Computed values

We ran DD-PBE0 on the N_O defect in amorphous InGaZnO4 with a low mass density of 5.53 g cm⁻³ (at an O site originally bonded to Ga at 1.85 Å, Zn at 1.87 Å, Zn at 1.97 Å) (remark: a learned potential made the glass; not checked against measurements, and a related check on crystals missed; one site in one model) and found that its energy of the oxygen vacancy filling reaction with half a molecule of N2 (defect charge 0 unfilled and -1 filled, Fermi level at the conduction band minimum, negative if favoured) is 0.51 eV and its energy of the oxygen vacancy filling reaction with half a molecule of N2 (defect charge +2 unfilled and -1 filled, Fermi level at the conduction band minimum, negative if favoured) is 0.07 eV.
We ran DD-PBE0 on O-site F in amorphous In-Ga mixed oxide ([In]:[Ga] = 3:1) (at an O site originally bonded to Ga at 1.82 Å, In at 2.23 Å, In at 2.24 Å) (remark: a learned potential made the glass; not checked against measurements; one site in one model) and found that its energy of the oxygen vacancy filling reaction with half a molecule of F2 (defect charge 0 unfilled and +1 filled, Fermi level at the conduction band minimum, negative if favoured) is -4.20 eV and its energy of the oxygen vacancy filling reaction with half a molecule of F2 (defect charge +2 unfilled and +1 filled, Fermi level at the conduction band minimum, negative if favoured) is -4.97 eV.
We ran DD-PBE0 on substitutional Cl at the O site in a-InGaZnO with In:Ga:Zn = 5:1:6 (mean over sites) (remark: a learned potential made the glass; not checked against measurements) and found that its energy of the oxygen vacancy filling reaction with half a molecule of Cl2 (defect charge 0 unfilled and +1 filled, Fermi level at the conduction band minimum, negative if favoured) is -1.42 eV and its energy of the oxygen vacancy filling reaction with half a molecule of Cl2 (defect charge +2 unfilled and +1 filled, Fermi level at the conduction band minimum, negative if favoured) is -1.84 eV.
When N on O's site in amorphous Ga2O3 (at an O site originally bonded to Ga at 1.83 Å, Ga at 1.90 Å, Ga at 1.93 Å) is calculated with HISS (remark: a learned potential made the glass; not checked against measurements, and a related check on crystals missed; one site in one model), the energy of the oxygen vacancy filling reaction with half a molecule of N2 (defect charge 0 unfilled and -1 filled, Fermi level at the conduction band minimum, negative if favoured) is -1.49 eV and the energy of the oxygen vacancy filling reaction with half a molecule of N2 (defect charge +2 unfilled and -1 filled, Fermi level at the conduction band minimum, negative if favoured) is -4.27 eV.
We ran DFT-HSE06 on substitutional F at the O site in a-InGaZnO with In:Ga:Zn = 10:1:1 (at an O site originally bonded to Ga at 1.87 Å, In at 2.19 Å, In at 2.31 Å) (remark: a learned potential made the glass; not checked against measurements; one site in one model) and found that its energy of the oxygen vacancy filling reaction with half a molecule of F2 (defect charge 0 unfilled and +1 filled, Fermi level at the conduction band minimum, negative if favoured) is -5.29 eV and its energy of the oxygen vacancy filling reaction with half a molecule of F2 (defect charge +2 unfilled and +1 filled, Fermi level at the conduction band minimum, negative if favoured) is -4.36 eV.
We ran HISS on O-site F in amorphous In-Zn mixed oxide ([In]:[Zn] = 2:1) (at an O site originally bonded to In at 2.13 Å, In at 2.17 Å, In at 2.18 Å, In at 2.24 Å) (remark: a learned potential made the glass; not checked against measurements; one site in one model) and found that its energy of the oxygen vacancy filling reaction with half a molecule of F2 (defect charge +2 unfilled and +1 filled, Fermi level at the conduction band minimum, negative if favoured) is -3.80 eV.
We ran DFT-HSE06 on O-site N in amorphous In-Zn mixed oxide ([In]:[Zn] = 1:2) (at an O site originally bonded to Zn at 2.02 Å, Zn at 2.04 Å, In at 2.09 Å, In at 2.16 Å) (remark: a learned potential made the glass; not checked against measurements, and a related check on crystals missed; one site in one model) and found that its energy of the oxygen vacancy filling reaction with half a molecule of N2 (defect charge 0 unfilled and -1 filled, Fermi level at the conduction band minimum, negative if favoured) is 1.24 eV and its energy of the oxygen vacancy filling reaction with half a molecule of N2 (defect charge +2 unfilled and -1 filled, Fermi level at the conduction band minimum, negative if favoured) is 1.78 eV.
We ran DD-PBE0 on substitutional N at the O site in a-InGaZnO with In:Ga:Zn = 3:1:2 (at an O site originally bonded to Zn at 1.93 Å, Zn at 1.94 Å, In at 2.05 Å) (remark: a learned potential made the glass; not checked against measurements, and a related check on crystals missed; one site in one model) and found that its energy of the oxygen vacancy filling reaction with half a molecule of N2 (defect charge 0 unfilled and -1 filled, Fermi level at the conduction band minimum, negative if favoured) is 0.67 eV and its energy of the oxygen vacancy filling reaction with half a molecule of N2 (defect charge +2 unfilled and -1 filled, Fermi level at the conduction band minimum, negative if favoured) is -0.22 eV.
When substitutional Cl at the O site in a-InGaZnO with In:Ga:Zn = 1:1:2 (at an O site originally bonded to In at 2.04 Å, Zn at 2.07 Å, Zn at 2.10 Å, In at 2.17 Å) is calculated with DFT-HSE06 (remark: a learned potential made the glass; not checked against measurements; one site in one model; includes a lasting rearrangement of the glass), the energy of the oxygen vacancy filling reaction with half a molecule of Cl2 (defect charge 0 unfilled and +1 filled, Fermi level at the conduction band minimum, negative if favoured) is -1.87 eV and the energy of the oxygen vacancy filling reaction with half a molecule of Cl2 (defect charge +2 unfilled and +1 filled, Fermi level at the conduction band minimum, negative if favoured) is -3.20 eV.
When substitutional F at the O site in a-InGaZnO with In:Ga:Zn = 1:4:1 (at an O site originally bonded to Ga at 1.83 Å, Ga at 1.87 Å, Ga at 1.97 Å) is calculated with DFT-r2SCAN (remark: a learned potential made the glass; not checked against measurements; one site in one model), the energy of the oxygen vacancy filling reaction with half a molecule of F2 (defect charge 0 unfilled and +1 filled, Fermi level at the conduction band minimum, negative if favoured) is -4.72 eV and the energy of the oxygen vacancy filling reaction with half a molecule of F2 (defect charge +2 unfilled and +1 filled, Fermi level at the conduction band minimum, negative if favoured) is -4.99 eV.
When N on O's site in amorphous In-Ga oxide (In:Ga = 1:1) (at an O site originally bonded to Ga at 1.82 Å, In at 2.03 Å, Ga at 2.11 Å) is calculated with DFT-r2SCAN (remark: a learned potential made the glass; not checked against measurements, and a related check on crystals missed; one site in one model; includes a lasting rearrangement of the glass), the energy of the oxygen vacancy filling reaction with half a molecule of N2 (defect charge 0 unfilled and -1 filled, Fermi level at the conduction band minimum, negative if favoured) is 0.89 eV and the energy of the oxygen vacancy filling reaction with half a molecule of N2 (defect charge +2 unfilled and -1 filled, Fermi level at the conduction band minimum, negative if favoured) is -0.32 eV.
We ran HSE06 (relaxed in HSE06) on F on O's site in amorphous In-Ga oxide (In:Ga = 1:5) (at an O site originally bonded to Ga at 1.87 Å, Ga at 1.94 Å, In at 2.16 Å) (remark: a learned potential made the glass; not checked against measurements; one site in one model) and found that its energy of the oxygen vacancy filling reaction with half a molecule of F2 (defect charge 0 unfilled and +1 filled, Fermi level at the conduction band minimum, negative if favoured) is -3.96 eV and its energy of the oxygen vacancy filling reaction with half a molecule of F2 (defect charge +2 unfilled and +1 filled, Fermi level at the conduction band minimum, negative if favoured) is -4.92 eV.
When O-site F in amorphous Ga-Zn mixed oxide ([Ga]:[Zn] = 1:2) (at an O site originally bonded to Ga at 1.83 Å, Ga at 1.85 Å, Zn at 1.99 Å) is calculated with DFT-HSE06 (remark: a learned potential made the glass; not checked against measurements; one site in one model), the energy of the oxygen vacancy filling reaction with half a molecule of F2 (defect charge 0 unfilled and +1 filled, Fermi level at the conduction band minimum, negative if favoured) is -3.82 eV and the energy of the oxygen vacancy filling reaction with half a molecule of F2 (defect charge +2 unfilled and +1 filled, Fermi level at the conduction band minimum, negative if favoured) is -5.41 eV.
We ran DFT-HSE06 on N_O in a-In2O3 (at an O site originally bonded to In at 2.09 Å, In at 2.10 Å, In at 2.17 Å) (remark: a learned potential made the glass; not checked against measurements, and a related check on crystals missed; one site in one model) and found that its energy of the oxygen vacancy filling reaction with half a molecule of N2 (defect charge 0 unfilled and -1 filled, Fermi level at the conduction band minimum, negative if favoured) is 1.31 eV and its energy of the oxygen vacancy filling reaction with half a molecule of N2 (defect charge +2 unfilled and -1 filled, Fermi level at the conduction band minimum, negative if favoured) is 2.17 eV.
When substitutional Cl at the O site in a-InGaZnO with In:Ga:Zn = 4:2:3 (at an O site originally bonded to In at 2.05 Å, In at 2.10 Å, In at 2.11 Å) is calculated with DD-PBE0 (remark: a learned potential made the glass; not checked against measurements; one site in one model), the energy of the oxygen vacancy filling reaction with half a molecule of Cl2 (defect charge 0 unfilled and +1 filled, Fermi level at the conduction band minimum, negative if favoured) is -1.01 eV and the energy of the oxygen vacancy filling reaction with half a molecule of Cl2 (defect charge +2 unfilled and +1 filled, Fermi level at the conduction band minimum, negative if favoured) is -2.20 eV.
We ran HSE06 (relaxed in HSE06) on substitutional N at the O site in a-InGaZnO with In:Ga:Zn = 1:3:2 (at an O site originally bonded to Ga at 1.86 Å, Ga at 1.89 Å, In at 2.19 Å) (remark: a learned potential made the glass; not checked against measurements, and a related check on crystals missed; one site in one model) and found that its energy of the oxygen vacancy filling reaction with half a molecule of N2 (defect charge 0 unfilled and -1 filled, Fermi level at the conduction band minimum, negative if favoured) is -0.67 eV and its energy of the oxygen vacancy filling reaction with half a molecule of N2 (defect charge +2 unfilled and -1 filled, Fermi level at the conduction band minimum, negative if favoured) is -1.66 eV.